Calculated properties

- Si vacancy near the interface of SiO2 on the polar faces of 4H-SiC (model 4), 6.4 Å into the 4H-SiC from interface 2, the C face, (000-1), of 4H-SiC against SiO2, at a site bonded to 4 C: TASK (remark: one site in one model; shallow levels aren't counted; the defect moves or rebonds away from this site) stable charge with the Fermi level at the VBM of 4H-SiC 2 e, stable charge with the Fermi level at the CBM of 4H-SiC -4 e